crystal	symmetry	functional	heat of formation [eV atom⁻¹]
NaAsS2	C2/c	GGA-PBEsol	-0.62
SnC7	P-43m	r2SCAN-L	1.30